First-principles data

rev-vdW-DF2//r²SCAN+rVV10 gives the etch step *NH + HBr(g) → Br (on 1 Ga) + *NH-H (HBr splitting its H-Br bond; once the site has reacted with 1 HBr) on bare GaN(10-10) (0.99 nm² cell) (remark: not checked against measurements) an adsorption energy before reaction (negative if bound) of -0.47 eV and a reaction energy (from the separated reactants to the product) of -1.55 eV.
r²SCAN+rVV10 gives aniline adsorbed on methylated a-SiO₂ representing SiOCH, with surface densities of 2.8 nm⁻² for Si-CH₃ and 1.4 nm⁻² for OH (1.45 nm² cell) (remark: one patch of a glass that a learned potential made; the slab may have a lower form) a shortest distance from the molecule's N to the surface's H of 1.87 Å, a shortest distance from the molecule's H to the surface's O of 2.24 Å and a net Bader charge of the adsorbed molecule of 0.06 e.
HSE06 on r²SCAN+rVV10 geometries gives HfO₂ + 12.5 at.% Y + 12.5 at.% Nb (cation basis), orthorhombic Pbca, antipolar (stress-free, one quasi-random Hf24Y4Nb4O64 cell) (remark: not checked against measurements) a highest filled level relative to the polar Pca21 phase's (aligned at the anions) of -0.05 eV and a lowest empty level relative to the polar Pca21 phase's (aligned at the anions) of -0.16 eV.
r²SCAN + spin-orbit coupling predicts that ZrCu2Zn (Fm-3m) (r2SCAN structure) has a ballistic conductance per area (across the (001) plane) of 0.474 ×10¹⁵ S/m², a ballistic conductance per area (across the (110) plane) of 0.497 ×10¹⁵ S/m² and a ballistic conductance per area (across the (111) plane) of 0.513 ×10¹⁵ S/m².
HSE06 on r²SCAN geometries predicts that AlN (P63mc) (wurtzite structure, under a constant hydrostatic pressure of 4 GPa, in shear on (0001) along [1-100], other stresses relaxed, stress and strain counted from the hydrostatic state) (remark: not checked against measurements) has an ideal shear strength (estimated at r2SCAN's peak strain) of 21.0 GPa.
r²SCAN+rVV10 gives the reaction [C4H9S]* + Ru(tmm)(CO)3 → [C4H9S]Ru(tmm)(CO)2* + CO (Ru(tmm)(CO)3 = tricarbonyl(trimethylenemethane)ruthenium) at a full inhibitor layer of butanethiol (bound by BuSH + OH* → C4H9S* + H2O; 3.0 per nm²) on hydroxylated m-ZrO₂(1̄11), bridging OH coverage 4.5 nm⁻² (1.33 nm² cell) (remark: an unconfirmed saddle) a Bader charge of the reacting S atom at the transition state of -0.48 e, a Bader charge of the reacting Ru atom at the transition state of 0.88 e and a Bader charge of the reacting C atom at the transition state of 1.07 e.
DFT (PBEsol) gives a 5-atom Mo cluster on bare TiN(111), ending in Ti (lowest form found, unreacted with the surface) (remark: the same calculation in r2SCAN+rVV10 missed its lab check; includes a change of the slab's own moment; the slab's magnetism may be an artefact) an energy per atom relative to the bulk metal of 1.01 eV, a binding energy per atom against free atoms (positive if bound) of 6.11 eV and an energy to split into adsorbed clusters of 3 and 2 atoms of 1.12 eV.
optB88-vdW//rev-vdW-DF2 predicts that the reaction Al(N(CH3)2)* → Al* + N(CH3)2* on Al/Ni-terminated NiAl(110) precovered with 6.4 O per nm² (0.94 nm² cell) (remark: this method puts whole depositions too far uphill; the search may have missed a lower arrangement of the layer) has a reaction energy (each species adsorbed separately) of 0.69 eV.
HSE06 hybrid DFT gives N on O's site next to interstitial H in monoclinic HfO2 (P21/c) (charge -1, spin 1/2, on the O site with 3 Hf at a mean 2.08 Å, about C1 symmetry, nucleus: N with 1 H at 1.03 Å and 3 Hf at 2.10 to 2.17 Å, part of the defect, 2.15 Å from the atom with the most spin) (remark: this charge is never the stable one) an isotropic ¹⁴N hyperfine coupling a of -0.22 MHz, an axial ¹⁴N hyperfine coupling b (A∥ = a + 2b) of -0.13 MHz, a quadrupole coupling eQVzz/h of ¹⁴N of 2.77 MHz, a field-gradient asymmetry η of 0.11, a net spin on the atom (in its Voronoi cell) of 0.004 electrons and a net p spin on the atom (in its PAW sphere) of -0.003 electrons.
ωB97X-D3(BJ) predicts that gaseous RuOBr3 (name: tribromooxoruthenium) has a Hirshfeld charge on the Ru atom of 0.57 e, a Hirshfeld charge on the O atom of -0.21 e, a least positive Hirshfeld charge on one Br atom of -0.13 e, a most positive Hirshfeld charge on one Br atom of -0.12 e, a Hirshfeld spin population on the Ru atom of 0.61 and a Hirshfeld spin population on the O atom of 0.20.
rev-vdW-DF2//r²SCAN+rVV10 gives the reaction RuCpEt(CO)2 → C9H9O2Ru* + H* (by C-H scission; RuCpEt(CO)2 = dicarbonyl(cyclopentadienyl)(ethyl)ruthenium) on Mo (110), bare (1.12 nm² cell) (remark: not checked against measurements) a reaction energy (from the separated reactants to the adsorbed products) of -4.46 eV.
DFT (PBEsol) gives tungsten cluster containing 6 atoms, supported on copper(111) (lowest form found, unreacted with the surface) (remark: the same calculation in r2SCAN+rVV10 missed its lab check; a larger cell may hold a lower, longer shape; rests on an intact structure that is metastable against reacting with the surface) a binding energy per atom against isolated adatoms (positive if bound) of 3.20 eV, an energy to detach one atom as an isolated adatom of 4.23 eV, an energy per atom relative to the bulk metal of 2.37 eV, a binding energy per atom against free atoms (positive if bound) of 6.77 eV, an energy to split into adsorbed clusters of 4 and 2 atoms of 3.77 eV and an energy to split into adsorbed clusters of 3 and 3 atoms of 3.13 eV.